* m-HfO2, defect pair of Zr incorporated on the Hf sublattice and an O vacancy, charge -1, spin 1/2, on the O site with 4 Hf at a mean 2.20 Å, about C1 symmetry, nucleus: O with 2 Hf at 2.00 to 2.08 Å and 1 Zr at 2.12 Å, 2.12 Å from the atom with the most spin: r2SCAN on HSE06 geometries ¹⁷O nuclear quadrupole coupling e²Qq/h 0.75 MHz, atomic spin population (Voronoi partitioning) 0.050 electrons